Computed values

## orthorhombic Ga2In5Sb7 (space group F222)
PET-MAD-S 1.6 (machine-learned potential) results
shear modulus (Hill average): 23.23 GPa
Young's modulus (Hill average): 60.79 GPa
Poisson's ratio (Hill average): 0.309

## orthorhombic ordered MnAl1.5Ga1.5 (space group C222)
r2SCAN meta-GGA results
remark: doubtful: two programs disagree under PBEsol
bulk modulus: 72 GPa

## tetragonal AgAu5 (space group P4/mmm), Cu(Ag) center, 1/4 substitution
optPBE-vdW results
density of states within about 0.4 eV of the Fermi level: 0.299 states/eV per atom

## (110)-oriented orthorhombic CaSe4Y2 surface (space group Imma), film 5.8 angstroms in thickness
HSEsol+SOC results
calculated smallest direct gap: 2.898 eV

## monoclinic CaI6Th (space group C2/m), 2D form, 3L
HSE06+D3(BJ) results
ionization energy: 7.06 eV

## Ta2Ga (space group I4/mmm)
WC results
density of states within about 0.4 eV of the Fermi level: 0.797 states/eV per atom

## (11-20)-oriented trigonal IMgO6Tl surface (space group P312), film 10.4 angstroms in thickness
HSE06 hybrid DFT results
electron affinity: 6.72 eV

## Ag2Ga2MgSr, slab cut parallel to the (10-10) plane, thickness ~12 Å, Hg replacing the outermost Ag atoms
vdW-DF3-opt1 results
work function: 4.36 eV

## monoclinic CaCuRuSrZn6 (space group Cm)
r2SCAN meta-GGA results
mean distance from Sr to its 22 nearest neighbours: 3.644 Å
mean distance from Ca to its 22 nearest neighbours: 3.651 Å

## SrPtAl2 (space group R-3m)
r2SCAN meta-GGA results
density of states within about 0.2 eV of the Fermi level: 0.688 states/eV per atom
mean Fermi velocity: 4.103 10⁵ m/s

## NaGaGeO4 (space group I-4), neutral F interstitial, 35-atom cell
DFT-LDA results
calculated gap between filled and empty levels: 0.801 eV

## hexagonal CNb2Si (space group P63/mmc)
r2SCAN meta-GGA results
volume: 13.9 Å³ per atom